First-principles data

We ran HSE06 on Pd substituting for Al in α-Al₂O₃ (#167) (with the pure elements as reservoirs) (remark: a hybrid suits this metal reservoir poorly; not checked against measurements) and found that its ΔHf (EF = E_VBM + Eg/2) is 7.90 eV, its most stable charge state with the Fermi level at midgap is -1 e, its formation energy at the VBM for charge state +1 is 5.44 eV, its formation energy at the VBM for charge state 0 is 8.35 eV, its formation energy at the VBM for charge state -1 is 11.95 eV and its formation energy at the VBM for charge state -2 is 17.68 eV.

We ran r2SCAN+rVV10 with HSE06 band edges on an O interstitial in trigonal Te (#152) (with the pure elements as reservoirs) (remark: an unsure finite-size correction; a lower state may be missing; not checked against measurements) and found that its ΔHf (EF = E_VBM + Eg/2) is -0.46 eV and its most stable charge state with the Fermi level at midgap is 0.00 e.

When a Co interstitial in ordered Ge₀.₂₅Si₀.₇₅ (#115) (an ordered alloy, with the pure elements as reservoirs) is calculated with r2SCAN with HSE06 band edges (remark: a lower state may be missing; not checked against measurements), the ΔHf (EF = E_VBM + Eg/2) is 1.36 eV and the most stable charge state with the Fermi level at midgap is 1 e.

We ran HSE06 on an Au interstitial in 2H-WSe₂ (#194) (with the pure elements as reservoirs) (remark: a lower state may be missing; not checked against measurements) and found that its ΔHf (EF = E_VBM + Eg/2) is 2.91 eV, its most stable charge state with the Fermi level at midgap is 1 e, its formation energy at the VBM for charge state +1 is 2.15 eV, its formation energy at the VBM for charge state 0 is 3.36 eV and its formation energy at the VBM for charge state -1 is 4.64 eV.

We ran r2SCAN+rVV10 with HSE06 band edges on a Co interstitial in ordered In₀.₇₅Al₀.₂₅As (#215) (an ordered alloy, with the pure elements as reservoirs) (remark: a lower state may be missing; not checked against measurements) and found that its ΔHf (EF = E_VBM + Eg/2) is 1.58 eV and its most stable charge state with the Fermi level at midgap is 1 e.

When La on Y's site in YAG (Y3Al5O12) (Ia-3d) (with the pure elements as reservoirs) is calculated with HSE06 (remark: a hybrid suits this metal reservoir poorly; not checked against measurements), the ΔHf (EF = E_VBM + Eg/2) is 0.92 eV, the most stable charge state with the Fermi level at midgap is 0.00 e and the formation energy at the VBM for charge state 0 is 0.92 eV.

When a Na interstitial in zircon-type HfSiO₄ (with the pure elements as reservoirs) is calculated with HSE06 (remark: a lower state may be missing; not checked against measurements), the ΔHf (EF = E_VBM + Eg/2) is 1.69 eV, the most stable charge state with the Fermi level at midgap is 1 e and the formation energy at the VBM for charge state +1 is -1.92 eV.

We ran r2SCAN+rVV10 with HSE06 band edges on Ru on In's site in zinc-blende InP (F-43m) (with the pure elements as reservoirs) (remark: not checked against measurements) and found that its ΔHf (EF = E_VBM + Eg/2) is 1.75 eV and its most stable charge state with the Fermi level at midgap is 1 e.

When a P interstitial in wurtzite BeO (with the pure elements as reservoirs) is calculated with r2SCAN with HSE06 band edges (remark: a lower state may be missing; not checked against measurements), the ΔHf (EF = E_VBM + Eg/2) is 11.41 eV and the most stable charge state with the Fermi level at midgap is 0.00 e.

When Zr on Al's site in YAl3N4 (Cm) (an ordered alloy, on the 2a site with 4 N neighbours at a mean 1.95 Å, with the pure elements as reservoirs) is calculated with rev-vdW-DF2 with HSE06 band edges (remark: not checked against measurements), the ΔHf (EF = E_VBM + Eg/2) is -0.74 eV and the most stable charge state with the Fermi level at midgap is 1 e.

We ran rev-vdW-DF2 with HSE06 band edges on Ta substituting for Si in 4H-SiC (#186) (on the 2a site with 4 C neighbours at a mean 1.88 Å, with the pure elements as reservoirs) (remark: not checked against measurements) and found that its ΔHf (EF = E_VBM + Eg/2) is 2.58 eV and its most stable charge state with the Fermi level at midgap is 1 e.

When a Fe interstitial in sinoite (Si₂ON₂) (with the pure elements as reservoirs) is calculated with HSE06 (remark: a lower state may be missing; a hybrid suits this metal reservoir poorly; not checked against measurements), the ΔHf (EF = E_VBM + Eg/2) is 2.77 eV, the most stable charge state with the Fermi level at midgap is 1 e, the formation energy at the VBM for charge state +2 is -3.05 eV, the formation energy at the VBM for charge state +1 is -0.53 eV, the formation energy at the VBM for charge state -1 is 9.01 eV and the formation energy at the VBM for charge state -2 is 14.73 eV.

When a Si interstitial in molybdenite (MoS₂) (#194) (with the pure elements as reservoirs) is calculated with rev-vdW-DF2 with HSE06 band edges (remark: a lower state may be missing; not checked against measurements), the ΔHf (EF = E_VBM + Eg/2) is 2.91 eV and the most stable charge state with the Fermi level at midgap is 2 e.

We ran HSE06 on a Cu interstitial in rutile SnO₂ (#136) (with the pure elements as reservoirs) (remark: a lower state may be missing; not checked against measurements) and found that its ΔHf (EF = E_VBM + Eg/2) is 0.35 eV, its most stable charge state with the Fermi level at midgap is 2 e, its formation energy at the VBM for charge state +2 is -2.52 eV and its formation energy at the VBM for charge state +1 is -0.21 eV.

We ran HSE06 on an O interstitial in aluminum antimonide AlSb (with the pure elements as reservoirs) (remark: a lower state may be missing; not checked against measurements) and found that its ΔHf (EF = E_VBM + Eg/2) is -2.15 eV, its most stable charge state with the Fermi level at midgap is -2 e, its formation energy at the VBM for charge state 0 is -1.70 eV and its formation energy at the VBM for charge state -2 is -0.39 eV.

When Mg substituting for Zr in lead zirconium oxide PbZrO₃ (#55) (with the pure elements as reservoirs) is calculated with r2SCAN with HSE06 band edges (remark: not checked against measurements), the ΔHf (EF = E_VBM + Eg/2) is 3.81 eV and the most stable charge state with the Fermi level at midgap is -2 e.